trigonal RaFeIO$_6$ (P312, #149) / r2SCAN meta-GGA / E_above_hull 0.0 meV atom⁻¹ / cohesion energy 4.16 eV/atom / ρ 5.91 g/cm^3 / formation energy with SOC -1.435 eV/atom
Na4EuGe2S6 (C2) / r2SCAN meta-GGA / effective mass of electrons at an angle of 7° to the crystallographic a axis 0.65 m_0 / electron effective mass along b 0.66 m_0 / m$_e$* at 7° from the ab-plane normal 2.2 m_0